| Formula | System | Method | Remark | Energy gained on bringing a Pd vacancy from far away to a neighbouring site [eV] |
|---|---|---|---|---|
| Y_Pd in a-Pd₈₀Si₂₀ | mean of the per-site values | r2SCAN | not checked against measurements; a learned potential made the glass; only 1 site gave a value; sites were chosen for an easy hop of the host's atom | 0.65 |
| Nb_Pd in a-Pd₈₀Si₂₀ | mean of the per-site values | PBEsol on r²SCAN geometries | not checked against measurements; a learned potential made the glass; some hops differ from the host atom's; sites were chosen for an easy hop of the host's atom | -0.11 |